First-principles data

| crystal | space group | case | method | remark | result | lab value |
|---|---|---|---|---|---|---|
| Li₂VCl₆ | R3̄ | - | r²SCAN+rVV10 | - | bulk modulus B0 20 GPa | - |
| GaAl₃O₆ | Pna2₁ | - | hybrid DFT (HSE06) | - | mean atomic volume 9.2 Å³/atom | - |
| InN | - | - | hybrid DFT (HSE06) | - | ΔEf 0.07 eV atom⁻¹ | formation enthalpy -4.8 kcal/mol, or -0.104 eV/atom (298 K) |
| Zr₂Ni₂Cu₅ | C2/m | - | DFT (PBEsol) | - | bulk modulus B0 169 GPa | - |
| Ta₃O₇I | Cmcm | - | DFT (r2SCAN) | - | ΔEf -2.80 eV atom⁻¹ | - |
| Hg₆Al(BF₄)As₂Te₂F₄ | P3m1 | - | r²SCAN+rVV10 | - | ΔEf -1.72 eV atom⁻¹ | - |
| (1 0 0)-oriented Rb₂CaHfO₄ surface | P2/c | - | band alignment in G0W0 (on r²SCAN's bands) | - | quasiparticle ionisation energy (IE) from G_0W_0 2.72 eV; EA (G0W0) -3.45 eV | - |
| Pb6Y2HfSn2Te13 | P-1 | - | hybrid DFT (HSE06) | - | computed bandgap 1.34 eV | - |
| (1 0 0)-oriented Sc₄NbC₄ surface | C2/m | - | DFT (r2SCAN) | - | specific surface energy 1.33 J m-2 | - |
| MgSc₂O₄ | R3m | - | hybrid DFT (HSE06) | - | total magnetic moment per atom 0.00 μB/atom | - |
| K3GaCrN4 | Pnna | - | DFT (r2SCAN) | - | total magnetic moment per atom 0.00 μB/atom | - |
| Ho8Ga15Sb | P-6m2 | - | hybrid DFT (HSE06) | 4f levels left out | computed bandgap 0.00 eV | - |
| ScVRu₂ | P4/mmm | - | DFT (r2SCAN) | - | shear modulus of elasticity 99 GPa; Young's modulus of elasticity 255 GPa | - |
| Be₂W₃P₄N₁₂ | Cmcm | - | r²SCAN+rVV10 | - | mean atomic volume 9.7 Å³/atom | - |
| Ba3Sr4IClF12 | P-6 | - | DFT (r2SCAN) | - | theoretical density 5.03 g/cm3; cohesive energy (E_coh) 5.19 eV atom⁻¹ | - |
| Be₃TaN₃ | P6̄m2 | - | DFT (r2SCAN) | - | theoretical density 7.51 g/cm3; energy above the convex hull of competing phases 39 meV per atom; cohesive energy (E_coh) 6.04 eV atom⁻¹ | - |
| (1 0 0)-oriented HfMoO₅ surface | C2/c | - | DFT (r2SCAN) | - | specific surface energy 0.52 J m-2 | - |
| In₃AlO₆ | R3 | - | hybrid DFT (HSE06) | - | computed bandgap 3.39 eV | - |
| ZnNiGeO₄ | Imma | - | r²SCAN+U | - | shear modulus of elasticity 82 GPa; Young's modulus of elasticity 216 GPa | - |
| MnSb₂O₆ | P321 | neutral missing oxygen atom, at the O-rich extreme | r²SCAN+U | - | formation enthalpy 3.69 eV | - |
| (112̄1)-oriented MnPdGe surface | P6̄2m | slab: large | learned potential, on a structure that it relaxed and DFT didn't | - | oxygen adsorption energy predicted by a machine-learning interatomic potential on a structure optimised by the potential rather than by DFT -0.15 eV | - |
| V₂B₅ | R3̄m | spin polarization neglected | DFT (r2SCAN) | - | mean atomic volume 7.8 Å³/atom | - |
| TcN₂ | Pa3̄ | - | DFT (r2SCAN) | the magnetic order is undecided | largest local moment 1.85 Bohr magnetons; saturation magnetisation μ_0M_s 1.11 T; magnitude of the spin polarization at the Fermi level 13 %; FM stabilisation energy against the most favourable competing order 1.1 meV per magnetic atom | - |
| ScNiAs | F4̄3m | - | hybrid DFT (HSE06) | - | computed lowest direct bandgap 1.63 eV; computed band gap with SOC 0.68 eV | - |